Computed values

Formula & System & Functional & Remark & Change in the ferromagnetic slab's spin moment on coating [μB per molecule] \\
\hline
Ni(111) (clean surface) & ordered monolayer of the alcohol C8H18O (R-OH → RO* + ½ H2, R = octyl), 4.81 molecules per nm², 1 per cell & optB88-vdW on rev-vdW-DF2 geometries & not checked against measurements; uncertain by about 0.2 μB & 0.2 \\